Calculated properties

r2SCAN run on Al2 Ni9 Sc1 (space group P4/mmm) finished: atomic volume = 11 Å3/atom
r2SCAN run on Ni4 Sn1 (space group Imma) finished: total spin magnetic moment with spin-orbit coupling = 1.34 μB per formula unit
HSE06 run on Fe3 Ge1 Zn1 (space group R-3m) finished: calculated VBM–CBM gap = 0.0 eV
r2SCAN run on LaAgAsF (space group P4/nmm) finished: calculated direct gap E_g^dir = 0.37 eV
r2SCAN run on In9 Pd2 Sr3 (space group Immm) finished: average Bader volume per Sr atom = 20.2 Å^3, average Bader volume per Pd atom = 24.4 Å^3, average Bader volume per In atom = 27.5 Å^3
r2SCAN run on YPdAg2 (space group Cmcm) finished: Drude plasma energy ħΩ_p = 4.26 eV, rms electron group velocity at E_F = 6.12 ×10⁵ m/s, product of resistivity and mean free path = 17.4 ×10⁻¹⁶ Ω m², lowest plasma frequency ω_p = 3.01 eV, maximum plasma frequency = 5.36 eV, best-axis ρλ = 11.7 ×10⁻¹⁶ Ω m²
r2SCAN run on Ni8 Ta1 (space group I4/mmm) (remark: metallic, and in good metals electrons carry most of the heat) finished: B/G = 2.39, longitudinal sound velocity = 5.75 km s⁻¹, speed of sound (transverse waves) = 2.98 km s⁻¹, average elastic wave velocity v_m = 3.34 km s⁻¹, Debye temperature (Θ_D) = 445 K, minimal lattice thermal conductivity (k_min) = 1.3 W/(m·K)
r2SCAN+rVV10 run on Co1 Sb2 Y6 (space group P-62m) finished: normalized volume derivative of the magnetic moment, (V/M)(dM/dV) = 0.49, hydrostatic bulk modulus = 64.0 GPa